Compound, Symmetry, System, Method, Remark, Result
Hg3SSeTe, P3m1, -, r²SCAN, -, atomic volume 30.5 Å³/atom
Zn3SSeTe, P3m1, "(0001) biaxial strain, ε = +0.75%", Stillinger-Weber (force field), -, E_strain 1.579 meV atom⁻¹; average in-plane stress (σ_xx + σ_yy)/2 (tensile > 0) 1.377 GPa
SrPd2As2, I4/mmm, at 8 GPa, PET-MAD-S 1.6 (machine-learned potential), -, lowest q = 0 optical phonon frequency ν_opt (minus sign if imaginary) 47.50 cm^-1
SiSn, P63mc, -, GFN1-xTB (tight binding), -, energy difference ΔE with respect to the I-4m2 phase 296.2 meV atom⁻¹
WMo3S8, Imm2, "(010) biaxial strain, ε = +1%", r²SCAN+D3(BJ), -, E_strain 3.032 meV atom⁻¹; average in-plane stress (σ_xx + σ_yy)/2 (tensile > 0) 2.864 GPa
Ga3In2YSc3P9, P31m, -, MACE-MPA-0 (machine-learned potential), -, C44 32.08 GPa
NbMoTe4, P-6m2, -, rev-vdW-DF2, -, E_form -0.34 eV atom⁻¹
TaZrHf2Se8, -, "2D sheet, uniaxially strained in-plane by +0.5%, normal to a shortest lattice vector", WC, -, E_vac − E_F 5.14 eV
RbNa3F4, Pm-3m, -, SevenNet-0 (machine-learned potential), -, G_Hill 20.67 GPa; Hill-averaged Young's modulus 52.31 GPa; ω_max(Γ) of the simulation cell 372.4 cm^-1; energy relative to the ordered Cmmm structure 56.59 meV atom⁻¹
RuCo2Si, Fm-3m, -, GGA-PBE, -, total magnetic moment per atom 1.03 Bohr magnetons per atom
Pd2Se3S, Pc, -, LDA, doubtful: it includes the strain energy of another functional's geometry, E_form -0.29 eV atom⁻¹
ZnSiSb2, P3m1, -, GGA-PBEsol, without LO-TO splitting, highest optical phonon frequency at Γ 354 cm^-1
gamma-indium(II) selenide, -, uniaxially strained by +2% along [11-20], PBE+D3, -, atomic volume 30.4 Å³/atom
W3NbS3Se5, Pm, "biaxially strained by +3.6% in the (001) plane, cell otherwise fixed", PBE+D3(BJ), -, density of electronic states g(E) within roughly 0.4 eV on either side of the Fermi level 0.237 states/eV per atom; E_strain 35.02 meV atom⁻¹; average in-plane stress (σ_xx + σ_yy)/2 (tensile > 0) 7.659 GPa
ZnSn2S3, P-3m1, -, r²SCAN, doubtful, density of electronic states g(E) within roughly 0.2 eV on either side of the Fermi level 0.038 states/eV per atom
NbTaNa2O6, R3, -, GGA-PBE, -, theoretical band-gap energy 2.80 eV